Simulation summary

[DFT-PBEsol] ScNbSiGe (space group Pmc21): density of states within about 0.2 eV of the Fermi level = 0.256 states/eV per atom